DFT results

SevenNet-0 (machine-learned potential) run on monoclinic Rb₂TlCO₃F (No. 11) (remark: doubtful: the cell and its end members may not have kept one structure) finished: enthalpy of mixing ΔH_mix from the P63/m end members Tl₃CO₃F and Rb₃CO₃F = -17.30 meV/atom